formula; theory; remark; result
hexagonal WSe2(0001) on top of cubic BaF2(111); r2SCAN+rVV10; -; "work of separation 0.270 J/m²; shortest distance across 3.02 Å; interface dipole 0.0537 eV"
cubic TiW(111) [bcc (111)] on top of tetragonal LaCuOSe(100); r2SCAN+rVV10; this method failed a lab check: work of separation; work of separation 2.41 J/m²
zircon-type HfSiO4(110)/tetragonal SnO2(101) heterointerface; r2SCAN+rVV10 with HSE06 band edges; -; "valence offset (film less substrate) -0.385 eV; conduction offset (film less substrate) 4.05 eV"
P63/mmc Mg(10-10) on I41/amd TiO2(101); r2SCAN+rVV10; -; "shortest distance across 1.94 Å; interface dipole -1.30 eV"
cubic VN(100) on top of orthorhombic BiInO3(010), lattice match 3; r2SCAN+rVV10; this method failed a lab check: work of separation; work of separation 1.52 J/m²
orthorhombic Cu3Sn(100) on top of cubic BaMoO3(111); r2SCAN+rVV10; -; "work of separation 2.13 J/m²; shortest distance across 2.59 Å; contact potential 0.680 eV"
monoclinic Hf2Te(001) on top of fcc Au(111); r2SCAN+rVV10; -; "work of separation 1.72 J/m²; shortest distance across 2.83 Å; contact potential -1.82 eV"
cubic KHgF3(110)/tetragonal CuGaSe2(110) heterointerface; r2SCAN+rVV10 with HSE06 band edges; -; "valence offset (film less substrate) -1.49 eV; conduction offset (film less substrate) -0.688 eV"
fcc Al(100) on top of rhombohedral CuGaO2(01-12); r2SCAN+rVV10; -; "shortest distance across 1.82 Å; interface dipole 0.285 eV"
cubic KCl(100) on top of monoclinic SrGa4O7(001); r2SCAN+rVV10; -; "work of separation 0.435 J/m²; shortest distance across 2.34 Å; interface dipole -1.85 eV"
tetragonal Mn2Au(001) on top of trigonal Co2AlSi2(0001); r2SCAN+rVV10; -; "work of separation 3.63 J/m²; shortest distance across 2.35 Å; contact potential -1.17 eV"
orthorhombic Ru2Si(001) on top of tetragonal Sr2Nb5O9(001), lattice match 2; r2SCAN+rVV10; -; "work of separation 1.73 J/m²; shortest distance across 2.26 Å; contact potential 1.78 eV"